When a slab model of the monoclinic HfO2 (010) surface (P21/c, free-standing, 6 cation layers) (with 1 × (3 O replaced by 2 N) on each face per 26 Å² cell) is calculated with r2SCAN+rVV10 (remark: the same calculation in HSE06 missed its lab check; the k-mesh can miss a band edge), the IE from the bulk valence band edge (two-face mean) is 8.27 eV. When the Al adatom on Al-terminated θ-CuAl2(211) (ideal cut, lowest-energy termination) is calculated with PBEsol + transition-state theory with r2SCAN vibrations (remark: the same calculation in r2SCAN missed its lab check on pure metals' adatoms; this ideal face wouldn't be stable in equilibrium), the base-10 logarithm of the defect diffusion coefficient (cm²/s) across [-111] at 300 °C is -9.0, the common logarithm of the surface mass-transport product δD (cm³/s) across [-111] in stoichiometric material at 100 °C is -24.0, the common logarithm of the surface mass-transport product δD (cm³/s) across [-111] in stoichiometric material at 300 °C is -18.5 and the common logarithm of the surface mass-transport product δD (cm³/s) across [-111] in stoichiometric material at 400 °C is -17.0. We ran transition-state theory on RPBE//r2SCAN+rVV10 on the ligand transfer F* + TiCl4 → Cl* + TiFCl3, which hands Cl to a top Zr atom (originally bonded to 6 F) on β-ZrF4 (100) surface (1.54 nm² cell) (remark: r2SCAN+rVV10 missed its lab check on barriers; a higher saddle may lie on the way; a lower path may exist; the products lie above the transition state; the saddle may be that of another motion) and found that its log10 of the pseudo-first-order rate constant in s⁻¹ per free site, from the gas at 1 Torr and 150 °C is -13.3, its log10 of the pseudo-first-order rate constant in s⁻¹ per free site, from the gas at 1 Torr and 250 °C is -10.8 and its log10 of the pseudo-first-order rate constant in s⁻¹ per free site, from the gas at 1 Torr and 350 °C is -9.0. We ran HSE06-D3(BJ)//r2SCAN+rVV10 with a CCSD(T) cluster correction on the etch step (*O)2SiF2 + HCl(g) → (*O)SiClF2 + *OH (HCl breaking the Si-O back bond) on amorphous SiO2 with an areal fluorine density of 4.1 atoms/nm² (at the Si that starts bonded to F at 1.56, F at 1.58, O at 1.60 and O at 1.61 Å, whose 1.61 Å bond breaks, 1.45 nm² cell) (remark: r2SCAN+rVV10 missed its lab check on barriers; one patch of a glass that a learned potential made; one site of one small amorphous model; the surface is metastable, as it has a lower form) and found that its E_a (from the adsorbed state) is 1.75 eV, its barrier height relative to the separated reactants is 1.45 eV, its ΔE‡_rev is 1.15 eV and its overall E_a (max. rise from any state to a later state) is 1.75 eV.